Calculated properties

HSE06 hybrid DFT gives Zn2CdS3 in P6_3mc, No. 186 a theoretical E_g^dir of 2.644 eV.